[harmonic transition-state theory on rev-vdW-DF2] formation of Ti(CH3)Cl2* and an adsorbed chlorine atom from Ti(CH3)Cl3* on silicon-terminated C49-type TiSi2(021) (Miller indices for a < c < b) (remark: this method missed its lab check on barriers; DFT didn't follow the whole path): log10 of the rate constant of the forward reaction in s⁻¹ at 200 °C = 10.9, log10 of the rate constant of the forward reaction in s⁻¹ at 300 °C = 11.1, log10 of the rate constant of the forward reaction in s⁻¹ at 400 °C = 11.3, log10 of the reaction probability per incident gas molecule at 300 °C = -1.6
[r2SCAN-D4/SMD//B3LYP-D4 with 12 explicit outer waters] the aqueous equilibrium [Ru(H2O)6]³⁺ ⇌ [Ru(OH)(H2O)5]²⁺ + H⁺ (remark: the same calculation in ωB97M-V/SMD missed its lab check; the method's mean absolute error on like measurements is 2.6 log units): acid dissociation constant (pKa) at 25 °C = -2.1
[r2SCAN+rVV10] pristine bixbyite In2O3(111), etch step CH3F(g) → CH3 (on 1 O) + F (on 2 In) (CH3F breaking its C-F bond), simulation cell of 1.78 nm²: Δμz per cell (surface with adsorbed products − initial surface, z pointing out of the surface) = 0.15 e Å
[RPBE//rev-vdW-DF2] the reaction CH2CCHC* → CHCCHC* + H* on Ir(111) (remark: not checked against measurements): ΔEr (each adsorbed species calculated separately) = 0.25 eV
[PBEsol on HSE06 geometries] wurtzite AlN (P63mc), N on Al's site, charge -1, spin 1/2, about Cs symmetry, nucleus: N with 4 Al at 1.80 to 2.22 Å, 2.7 Å from the atom with the most spin: ¹⁴N Fermi contact hyperfine constant = 2.55 MHz, dipolar hyperfine coupling T of ¹⁴N (A∥ = A_iso + 2T) = 2.15 MHz, CQ(¹⁴N) = -0.22 MHz, Voronoi atomic spin population ρ = 0.039 electrons
[ωB97M-V//ωB97X-D3(BJ)] the gas-phase dissociation Ti(NH2)(NMe2)2⁺ → Ti(NMe2)2 + NH2⁺ (remark: not checked against measurements): D(0 K) = 9.30 eV
[ωB97M-V//ωB97X-D3(BJ)] gas-phase dissociation MoO2(OiPr)⁻ → MoO2 + OiPr⁻ (remark: not checked against measurements): D(0 K) = 4.68 eV
[r2SCAN-D4/SMD//B3LYP-D4] reaction SiF3(N(SiH3)2) + NH2OH → SiF3(ONH2) + SiH3(NHSiH3) in aqueous solution, 1 M undissociated species in pure water, implicit solvent only (remark: checked against only a few measurements): change in Gibbs energy on reaction at 25 °C = -24.9 kJ/mol
[r2SCAN+rVV10] polar orthorhombic (Pca21) Hf0.5Zr0.5O2 with Sc on 12.5% of the cation sites and compensating vacancies on 3.12% of the O sites, (001) film at 0% biaxial strain, one quasi-random Hf14Zr14Sc4O62 cell (remark: not checked against measurements): cell parameter a = 5.216 Å, cell length b = 5.044 Å, lattice parameter c = 5.084 Å
[PBEsol+SOC + Landauer transport] fcc Cu(111) / D022 Al3Hf(112) junction, bottom layer named first, 15:3 surface-cell coincidence, residual strain ≤ 3%, close-packed rows at 11° to those of the preceding crystal (remark: the same calculation in r2SCAN missed its lab check on sharp joins of pure metals; an idealized interface): specific resistance = 1.39 fΩ m², mean electron reflection probability for incidence from the lower Cu = 68.8 %, averaged electron reflection probability from the overlying Al3Hf side = 27.6 %, Landauer conductance per unit cross-sectional area = 0.3471 ×10¹⁵ S/m²
[B2GP-PLYP-D3(BJ)//ωB97X-D3(BJ)] the gas-phase dissociative electron attachment e⁻ + Ru(C4H6)(CO)2 → Ru(CO)2⁻ + 1,3-C4H6, ligand: butadiene (remark: not checked against measurements): thermochemical onset at 0 K = 1.41 eV
[rev-vdW-DF2//r2SCAN+rVV10] amorphous TiO2 with 4.1 OH per nm², reaction O-H* + Ru(tmm)(CO)3 → O-Ru(CO)3(tmm·H)* (Ru(tmm)(CO)3 = tricarbonyl(trimethylenemethane)ruthenium) at a full inhibitor layer of aniline (bound by aniline + OH* → C6H6N* + H2O; 2.7 per nm²), 1.46 nm² cell (remark: not checked against measurements; one patch of a glass that a learned potential made; other bonds change too): reaction energy from the separated reactants to the adsorbed products = -1.01 eV
[transition-state theory on rev-vdW-DF2//r2SCAN+rVV10] α-cristobalite SiO2(101) with 4.9 F per nm², etch step (*O)2SiF2 + CF2(g) → (*O)SiF2-CF2-*O (CF2 inserting into the Si-O back bond; once the site has reacted with 1 HF), 1.63 nm² cell (remark: r2SCAN+rVV10 missed its lab check on barriers): decadic logarithm of the barrier-crossing frequency per vacant site in s⁻¹ from the gas at 1 Torr and 25 °C = -5.0, decadic logarithm of the barrier-crossing frequency per vacant site in s⁻¹ from the gas at 1 Torr and 250 °C = -2.6, decadic logarithm of the barrier-crossing frequency per vacant site in s⁻¹ from the gas at 1 Torr and 600 °C = -1.1, log base 10 of the per-second reaction rate constant of the adsorbed species at 25 °C = 2.7, log base 10 of the per-second reaction rate constant of the adsorbed species at 250 °C = 5.9
[HSE06 on r2SCAN geometries] amorphous InGaZnO4, Ga atom (bonded to 4 O; 2.57 Å from the defect) at an O vacancy (charge +2; the missing O was bonded to 2 Ga and 1 Zn; nearest metals Zn at 1.6 Å, Ga at 2.3 Å, Ga at 2.3 Å, Ga at 2.6 Å and Ga at 3.2 Å) (remark: such values missed their lab check; a learned potential made the glass): ⁷¹Ga quadrupole coupling constant (C_Q) = 26.8 MHz
[ωB97M-V/SMD//B3LYP-D4 with 12 explicit outer waters plus a DLPNO-CCSD(T) correction found without them] ligand exchange [Ti(OH)4(H2O)2] + HNO2 → [Ti(NO2)(OH)3(H2O)] + 2 H2O in water, ligand, in any protonation state: nitrite (remark: not checked against measurements, and ωB97M-V/SMD's mean absolute error on binding constants is 1.8 log units): log K at 25 °C = 6.1
[HSE06 ΔSCF on r2SCAN geometries] HfZrO4 (Pc), W on Hf's site next to interstitial O, polar orthorhombic phase, Hf and Zr in alternate (001) planes, charge 0, on the O site with 2 Hf at 2.04 to 2.13 Å and 1 Zr at 2.17 Å, atom: W with 7 O at 1.84 to 2.22 Å, part of the defect (remark: such values missed their lab check, which had only other elements): ΔEB(W 4f) relative to W_Hf (q = +2) = -0.85 eV